First-principles data

At the r2SCAN+rVV10 level, the Ac1 As2 Cu1(011) surface [Imm2] shows a surface formation energy of 1.12 J/m2.